Simulation summary

## Mg2InN (R-3m, #166)
HSE03 results
theoretical bandgap energy: 0.00 eV

## CsRbAu2Te2Se4 (C2, #5), +0.5% uniaxial strain along [100]
HISS results
theoretical bandgap energy: 2.01 eV

## Pt3Ni2Au (P4/mmm, #123), at 2.5 GPa
HISS results
theoretical bandgap energy: 0.00 eV

## BSi2As (I-42d, #122), +0.75% biaxial strain in the (001) plane
r2SCAN results
theoretical bandgap energy: 0.26 eV

## La2O2Se (lanthanum oxyselenide) (I4/mmm, #139), -0.5% biaxial strain in the (001) plane
HSE06 results
theoretical bandgap energy: 3.50 eV

## Nb2Ni3RhAl6 (I4mm), at 10 GPa
optB86b-vdW results
theoretical bandgap energy: 0.00 eV

## CdSnGeZnO4 (Pm, #6)
PBE0+SOC results
remark: doubtful: the step to a band edge, which was taken from another method's bands, may not hold here
theoretical bandgap energy: 2.41 eV

## HfTi2C2N (P3m1)
r2SCAN-L results
theoretical bandgap energy: 0.00 eV

## AuZn (P-6m2)
WC results
theoretical bandgap energy: 0.00 eV
observed: AuZn (CsCl type, Pm-3m): band gap = 0 eV (a metal, no gap)

## Rb2KTlI4 (P2/m), +1.2% uniaxial strain along [100]
rev-vdW-DF2 results
theoretical bandgap energy: 3.37 eV

## AlBNP (Pmc21)
LDA results
theoretical bandgap energy: 0.60 eV

## MoCo2B2 (I4/mmm, #139), on the lattice of NbCo2B2
HSE06 results
theoretical bandgap energy: 0.00 eV

## HfPd4Au (F-43m, #216)
r2SCAN+rVV10 results
theoretical bandgap energy: 0.00 eV

## Zr3Cd (Pm-3m)
MS2 results
theoretical bandgap energy: 0.00 eV

## Pd2CuZn (C2/m, #12)
PBEsol results
theoretical bandgap energy: 0.00 eV

## KNaHgF6 (P312, #149)
PBEsol results
theoretical bandgap energy: 0.00 eV

## Hf6CuAg5 (Cmm2, #35)
optB88-vdW results
theoretical bandgap energy: 0.00 eV

## Ge3Si2C (I-4m2, #119), at 10 GPa
BEEF-vdW results
theoretical bandgap energy: 0.00 eV

## NbPd4 (I4/m, #87)
vdW-DF2 results
theoretical bandgap energy: 0.00 eV

## Au2In3Ag (R3m, #160)
r2SCAN results
theoretical bandgap energy: 0.00 eV

## Ga7PAs6 (I-4m2, #119)
HISS results
theoretical bandgap energy: 2.03 eV

## CuGa3As2Se2 (P-4m2), at 1.5 GPa
HSE06 results
theoretical bandgap energy: 1.05 eV

## RbAlO2 (rubidium aluminate) (I-42d, #122)
GW (G0W0 from HSE06) results
theoretical bandgap energy: 6.93 eV

## AgAlS2 (silver aluminium sulfide) (P3m1, #156)
MVS results
theoretical bandgap energy: 2.74 eV
observed: AgAlS2 (chalcopyrite, I-42d): band gap = 3.13 eV